First-principles data

With GGA-PBEsol, we obtain for InAgSTe (#160) an electronic density of states near the Fermi level (within about 0.2 eV) of 0.376 states/eV per atom and an average Fermi velocity of 5.312 10⁵ m/s.